{"compound": "monoclinic HfO2", "space_group": "P21/c", "system": "Nb on Hf's site next to a vacancy of O, charge -3, spin 1, on the O site with 3 Hf at a mean 2.08 Å, about C1 symmetry, nucleus: Hf with 6 O at 2.06 to 2.36 Å, 2.87 Å from the atom with the most spin", "method": "HSE", "remark": "hardly checked against measurements for such a metal; the ground state is unsure; the isotropic part lacks core polarization", "A_iso(¹⁷⁷Hf) [MHz]": -3.96, "¹⁷⁷Hf anisotropic hyperfine parameter b (A∥ = a + 2b) [MHz]": 1.61}
{"compound": "transition state of the gas-phase oxidative addition Rh(Me-amd)(CO)2 + N2H4 → Rh(Me-amd)(NH2)2(CO)2", "system": "singlet path; Me-amd: N,N'-dimethylacetamidinate", "method": "ωB97X-D3(BJ)", "remark": "spin-contaminated", "interatomic distance of the N–N bond undergoing cleavage [Å]": 2.07, "Mayer BO (N-N, breaking)": 0.58, "shorter incipient Rh-N bond distance [Å]": 1.98, "Rh-N Mayer bond order of the shorter forming bond": 0.72, "interatomic distance of the longer forming Rh-N bond [Å]": 2.19, "Mayer bond order of the longer forming Rh–N bond": 0.62}
{"compound": "W-containing Σ = 17 (530)[001] symmetrical tilt boundary in BCC Mo", "system": "dopant on Mo site, 3.46 dopant atoms/nm²", "method": "PBEsol + Landauer transport", "remark": "the same calculation in r2SCAN missed its lab check on pure metals' clean boundaries; the solute hardly binds there; the solute's site lies off the boundary plane; may not be converged", "solute-induced increase in specific grain boundary resistance [fΩ m²]": 0, "areal resistance [fΩ m²]": 0.811, "R̄ [%]": 50.1, "area-normalized Landauer conductance [×10¹⁵ S/m²]": 0.6176}
{"compound": "Si₂H₆* → 2 SiH₃* over Ni–Si-terminated NiSi(111) bearing 2.6 PF₃ per nm²", "system": "slab area 1.16 × 10⁻¹⁴ cm² per cell", "method": "rev-vdW-DF2", "remark": "not checked against measurements", "ΔE_rxn (species adsorbed separately) [eV]": -1.52}
{"compound": "gallium phosphide (GaP)", "space_group": "F4̄3m, No. 216", "system": "recoiling Ga atom, struck atom bonded to 4 P, 144 atoms per cell, 0 K, momentum transfer along [-1 0.15 0.55], 46° off the direction to a bonded atom, P lying 4.4 Å downrange at a lateral offset of 1.1 Å", "method": "r2SCAN molecular dynamics", "remark": "not checked against measurements; may depend on the cell's size, as an interstitial ended nearer an image of its vacancy; from the kinematics of one head-on collision with a free atom", "minimum xenon ion kinetic energy to reach the recoil threshold for any stable defect [eV]": 28.7, "minimum incident electron energy to transfer the threshold displacement energy (any surviving defect) [keV]": 540}
{"compound": "adsorbed Sb6 cluster on otherwise adsorbate-free wurtzite ZnO(101̄0)", "system": "lowest-energy non-flat-lying structure", "method": "r2SCAN+rVV10", "min. d(Sb–Sb), intracluster [Å]": 2.82, "shortest interatomic distance to O in the surface [Å]": 2.06, "total Bader charge of the cluster [e]": 1.01, "total Hirshfeld spin moment of the cluster [μB]": 0.0, "adhesion energy from a single-point free-cluster reference at the supported geometry (positive if bound) [eV]": 6.21}
{"compound": "cyclo[CH(O)CHCHCH₂CHCH](ads) on Rh(100)", "method": "rev-vdW-DF2", "remark": "this method missed its lab check", "formation energy relative to H₂O(g), CH₄(g) and H₂(g) [eV]": 4.76}
{"compound": "3C-SiC (F-43m) with Se on 6.25% of the C sites (3.0×10²¹ cm⁻³)", "system": "periodic array of neutral dopants, at the undoped r2SCAN lattice, no spin-orbit coupling", "method": "TASK on r2SCAN geometries", "remark": "the same calculation in HSE06 missed its lab check", "calculated ΔE_g on doping (host-like band edges) [eV]": -0.268}
{"compound": "bixbyite In₂O₃", "system": "gallium atom occupying an indium lattice site neighboring a gallium atom occupying an indium lattice site, charge +1, spin 1/2, on the In site with 6 O at a mean 2.18 Å and the In site with 6 O at a mean 2.19 Å, about C1 symmetry, nucleus: O with 4 In at 2.13 to 2.27 Å, 2.65 Å from the atom with the most spin", "method": "HSE", "PAW-sphere p spin population of the atom [electrons]": 0.071}
{"compound": "dissociation of adsorbed AlClI₂ into AlClI* and I* on Al-terminated Ni₂Al₃(101̄1)", "method": "RPBE//rev-vdW-DF2", "remark": "this method puts whole depositions too far uphill", "ΔE_rxn (species adsorbed separately) [eV]": -0.21}
{"compound": "bare anatase TiO2(101)", "system": "C atom (in C2H6N; bonded to 3 H and N; one of 2 alike) of the adsorbed product of the step Hf(NMe2)4 → Hf(NMe2)3* + NMe2*, coverage 0.86 per nm²", "method": "HSE06 ΔSCF on r2SCAN+rVV10 geometries", "remark": "not checked against measurements; the product may have lower forms", "core-level shift of C 1s, referenced to C bonded to 3 H and N in isolated Hf(NMe2)4, mean of 8 such atoms [eV]": -0.42}
{"compound": "magnesium oxide (MgO)", "system": "scandium atom occupying a magnesium lattice site neighboring a titanium atom occupying a magnesium lattice site, charge +1, spin 1, about C2v symmetry, nucleus: Sc with 6 O at 2.10 to 2.13 Å, part of the defect, 2.88 Å from the atom with the most spin", "method": "HSE", "remark": "transition-metal guests' couplings missed their lab check", "⁴⁵Sc HFC principal component A_ii (smallest by absolute value) [MHz]": -4.82, "middle-magnitude principal ⁴⁵Sc HFCC [MHz]": -9.47, "eigenvalue of the hyperfine matrix A(⁴⁵Sc) with the largest absolute value [MHz]": -15.6, "⁴⁵Sc contact hyperfine coupling due to core spin polarization [MHz]": -10.0}
{"compound": "α-cristobalite SiO₂(101) terminated by 4.9 non-geminal single silanol groups per nm²", "system": "reaction O-SiH2(NEt2)* + O3 → O-SiH(NEt2)(OOOH)* (oxidant's insertion; following O-H* + SiH2(NEt2)2 → O-SiH2(NEt2)* + HNEt2; the grafted Si is bonded to one O of the surface), slab model with a 1.63 nm² lateral cell", "method": "RPBE//r2SCAN+rVV10", "remark": "not checked against measurements", "pre-reaction adsorption energy, negative when bound [eV]": -0.07, "reaction energy ΔE, separated reactants → product [eV]": -2.89, "reaction energy relative to the separated reactants, product at the best site found [eV]": -2.80}
{"compound": "C at the Σ19 (331)[1-10] symmetric tilt grain boundary in fcc Cu", "system": "0.9 solute atoms per nm²", "method": "r²SCAN", "remark": "this method missed its lab check", "segregation energy at the most stable site, relative to the most stable site in bulk Cu (negative = bound) [eV]": -0.95}
{"compound": "TiO₂:Sc,Sb (α-PbO₂ type, 1 Sc_Ti + 1 Sb_Ti per 16 f.u.)", "system": "stress-free P1 structure, lowest-energy arrangement identified", "method": "HSE06 on r2SCAN+rVV10 geometries", "remark": "not checked against measurements; the α-PbO2-type cell's phonons weren't tested", "calculated VBM–CBM gap [eV]": 4.08}
{"compound": "gallium arsenide (GaAs)", "system": "zinc atom occupying a gallium lattice site neighboring a gallium monovacancy, total magnetic moment 2 μB for q = 0 and 1 μB for q = -1", "method": "HISS + one-dimensional multiphonon theory with HSE06 coupling", "remark": "the same atoms are lower as another defect; it has rearranged away from the named sites; one vibration describes it poorly; such values missed their lab check badly, and real capture can be far faster", "electron-capture cross section of the 0 charge state at room temperature, direct multiphonon process [cm²]": 2.2e-20}
{"compound": "gaseous Mo(iPr)F5", "system": "name: pentafluoro(isopropyl)molybdenum", "method": "binary-encounter-Bethe (BEB) theory on G0W0 levels//ωB97X-D3(BJ)", "remark": "not checked against measurements", "total electron ionization cross section at 100 eV [Å²]": 18.3, "total electron ionization cross section at 200 eV [Å²]": 15.9, "total electron ionization cross section at 500 eV [Å²]": 10.1, "total electron ionization cross section at 1000 eV [Å²]": 6.35}
{"compound": "amorphous HfAl2O5", "system": "reaction Al-O + H2 → Al-H + H-O of one molecule with one Al-O bond, at one 1.66 Å bond picked for a low transition state, with the attacked Al bonded to 4 O, and the leaving O to 2 Al at an angle of 139° to the bond, at the transition state", "method": "r2SCAN+rVV10", "remark": "a learned potential made the glass; other bonds change too; the attacked bond doesn't fully break", "imaginary vibrational frequency with the remaining glass atoms frozen [cm-1]": 446, "separation between the Al under attack and the departing O [Å]": 1.75, "Al–H distance (attacked atom to the molecule's attacking atom) [Å]": 2.26, "H–H separation between the attacking and transferring atoms of the molecule [Å]": 1.67, "distance between the leaving O and the transferred H [Å]": 0.99}
{"compound": "amorphous InGaZnO_x (In/Ga/Zn molar ratio 1/1/2)", "system": "Zn atom (bonded to 4 O; 2.55 Å from the defect) at an O vacancy (charge +2; the missing O was bonded to 1 Ga and 2 Zn; nearest metals Zn at 2.4 Å, Zn at 2.5 Å, Ga at 3.0 Å, Zn at 3.1 Å and Ga at 3.3 Å)", "method": "r²SCAN", "remark": "not checked against measurements; a learned potential made the glass; without the cell's charged background, about 0.2 eV higher per unit of positive charge; with the core hole its sign may differ", "ΔE_B(Zn 1s, initial state) with respect to the pristine-film Zn average [eV]": 0.70, "initial-state Zn 1s core-level binding energy shift relative to the same atom in the defect-free structure [eV]": 0.66}
{"compound": "gaseous ZnMe(OAc)", "system": "name: (acetato)(methyl)zinc", "method": "binary-encounter-Bethe (BEB) theory on G0W0 levels//ωB97X-D3(BJ)", "remark": "not checked against measurements", "total electron ionization cross section at 12 eV [Å²]": 0.288, "total electron ionization cross section at 15 eV [Å²]": 1.32, "total electron ionization cross section at 20 eV [Å²]": 3.88, "total electron ionization cross section at 30 eV [Å²]": 7.97, "total electron ionization cross section at 50 eV [Å²]": 11.9, "total electron ionization cross section at 70 eV [Å²]": 13.1}
{"compound": "dissociation of adsorbed SiCl₂F into adsorbed SiClF and Cl on Si/Ti-terminated C54 TiSi₂(131) (a < b < c setting)", "method": "harmonic transition-state theory on optB88-vdW//rev-vdW-DF2", "remark": "the same calculation in rev-vdW-DF2 missed its lab check on barriers", "log10 k_fwd (s⁻¹) at 200 °C": 12.2, "log10 k_fwd (s⁻¹) at 300 °C": 12.3, "log10 k_fwd (s⁻¹) at 400 °C": 12.4, "log10(k_rev/s⁻¹) at 300 °C, per site at unit coverages": 5.7}
{"compound": "palladium silicide (PdSi)", "space_group": "Pnma, No. 62", "system": "free-standing 1.23 nm thick (001) film, 16 atomic layers thick, terminated on each side by Si 0.73 Å above the next Pd plane before relaxation, current in the [100] direction at 300 K", "method": "RPBE on rescaled r2SCAN geometries", "remark": "not checked against measurements", "ballistic conductance per unit width at E − E_F = -0.2 eV [G₀/nm]": 5.05, "ballistic conductance per unit width at E − E_F = -0.1 eV [G₀/nm]": 5.07, "ballistic conductance per unit width at E − E_F = +0.1 eV [G₀/nm]": 8.13, "ballistic conductance per unit width at E − E_F = +0.2 eV [G₀/nm]": 8.40}
{"compound": "HfCp(NMe2)3 adsorbed on fluorinated rutile SnO2(110), with 4.7 terminal F and 4.7 bridging F per nm²", "system": "associative (non-dissociative) adsorption at 0.78 nm⁻²", "method": "r2SCAN+rVV10", "remark": "the gap nearly closes, so it's sensitive to the cell and method; at best metastable, as a reacted form is lower in r2SCAN+rVV10", "minimum nonbonded H(ads)···F(surf) distance [Å]": 2.26, "largest change in Hf–N bond distance upon adsorption [Å]": 0.128, "largest change in Hf–C bond distance upon adsorption [Å]": -0.078, "largest Δd(C-C) on adsorption [Å]": 0.011}
{"compound": "distorted cubic TaN(100) without adsorbates", "system": "surface Ta atom (bonded to 5 N, and to Si of the adsorbate; 0.6 Å below the adsorbate-free surface's top heavy atom) beside intact adsorbed Si2Cl6, adsorbed at an areal density of 0.65/nm²", "method": "PBEsol ΔSCF on r2SCAN+rVV10 geometries", "remark": "its lab check passed, but had no case like this; the thin slab distorts; the surface is metastable, as it has a lower form; partly dissociated, with a bond stretched by over 18%; the slab is probably too thin, so it may be 0.4 eV off", "binding energy offset of the tantalum 4f7/2 photoemission peak from the substrate's own peak [eV]": -0.30}